Compound  System  Theory  Remark  Barrier height referenced to the adsorbed state [eV]  TS energy vs. separated reactants [eV]  Reverse barrier from the adsorbed products [eV]  E_a,overall incl. desorption (largest energy increase from any state to a later one) [eV]
monoclinic HfO2(-111) with hydroxyl coverages of 2.3 OH/nm² (terminal) and 2.3 OH/nm² (bridging)  reaction O-H* + Sn(NMe2)4 → O-Sn(NMe2)3* + HNMe2 (first ligand exchange), 1.31 nm² surface cell  ωB97M-V//r2SCAN+rVV10  r2SCAN+rVV10 missed its lab check on barriers  0.14  -2.26  0.91  0.65